{"compound": "AgCu4Bi", "space_group": "F-43m", "system": "Pd substituting for Cu, 1 in 16", "method": "r²SCAN", "substitutional energy [eV]": -0.5}
{"compound": "RhCoNiAl3", "space_group": "P3m1", "system": "In_Al (next to 6 Al, 3 Co, 2 Ni and 3 Rh), dopant: In, 5.56%", "method": "HSE", "average DOS within approximately ±0.4 eV of the Fermi level [states/eV per atom]": 0.214, "spin polarization P close to the Fermi level [%]": 23.91, "largest on-site spin moment [Bohr magnetons]": 1.613}
{"compound": "Ga3Al2P3Sb2", "space_group": "R3m", "system": "Si_Sb (next to 4 Ga), 1/8 substitution", "method": "MS-PBEl", "remark": "doubtful: it includes the strain energy of another functional's geometry", "substitutional energy [eV]": 0.3}
{"compound": "LaScAl2O6", "space_group": "Imm2", "system": "(100)-oriented surface, 5.3 Å slab", "method": "GGA-PBEsol", "remark": "doubtful: the cells may differ in a second way, such as a distortion that only some of them made, so their differences needn't come from the stated change", "ionization energy [eV]": 5.0}
{"compound": "V2Ir3Zn", "space_group": "P4/mmm", "system": "(101) surface, 10.7 Å film", "method": "OFR2", "average DOS within approximately ±0.2 eV of the Fermi level [states/eV per atom]": 0.801}
{"compound": "Sr2SnO4", "space_group": "Cmce", "system": "Bi_Sn, 1/4 substitution", "method": "GGA-PBEsol", "total spin moment m_s of the cell [Bohr magnetons]": 0.998, "largest on-site spin moment [Bohr magnetons]": 0.178}
{"compound": "GaAlS3", "space_group": "Cmc21", "system": "sheet, 2 ML", "method": "r²SCAN", "harmonic average of the effective mass of holes over crystal directions [m_0]": 1.781}
{"compound": "SrCuGaSi2", "space_group": "I-4m2", "system": "neutral C_i, supercell of 25 atoms", "method": "HISS", "average DOS within approximately ±0.4 eV of the Fermi level [states/eV per atom]": 0.212}
{"compound": "VPdAu", "space_group": "I4mm", "method": "SevenNet-0 (machine-learned potential)", "ΔE_f [eV atom⁻¹]": -0.2}
{"compound": "CaY2Te3", "space_group": "P-3m1", "system": "(11-20)-oriented surface, 6.5 Å slab", "method": "r²SCAN", "average DOS within approximately ±0.2 eV of the Fermi level [states/eV per atom]": 0.420}
{"compound": "Zr4Si4Te2SeS", "space_group": "I4mm", "method": "GGA-PBEsol", "compression modulus [GPa]": 90}
{"compound": "NiCu2Al", "space_group": "Cm", "system": "neutral V_Cu (next to 3 Al and 9 Cu), 36-atom host supercell, chemical potentials taken from the elemental phases", "method": "r²SCAN", "defect formation energy [eV]": 1.2}